First-principles data

r²SCAN run on DyNiSb2 (P4/nmm) finished: calculated density = 8.75 g/cm³
r²SCAN run on Ba2Pd3AgIn4 intermetallic (P-4m2) finished: calculated density = 7.64 g/cm³
r²SCAN run on La2MgIr3Ga4 intermetallic (P-4m2) (remark: elastically unstable) finished: calculated density = 9.82 g/cm³
r²SCAN run on yttrium indium vanadium oxide YInV2O8 (I-4m2) finished: calculated density = 4.70 g/cm³
r²SCAN run on CaLa2Zn8 intermetallic (Immm) finished: calculated density = 6.07 g/cm³
r²SCAN run on cobalt platinum germanide CoPtGe (P2_1/m) finished: calculated density = 13.1 g/cm³
r²SCAN run on AgCuAs2O6 (C2/c) (remark: elastically unstable) finished: calculated density = 4.98 g/cm³
r²SCAN run on silica (SiO2) (Imma) finished: calculated density = 1.67 g/cm³; vs experiment: SiO2 (phase not stated): density 2.65 g/cm³ (crystalline)